{"formula": "TaC", "sg": "P-62m, No. 189", "xc": "PBEsol", "calculated VBM–CBM gap [eV]": 0.00}
{"formula": "ordered Na0.5Li0.5O", "sg": "P-6m2, No. 187", "xc": "HSE06", "calculated VBM–CBM gap [eV]": 3.86}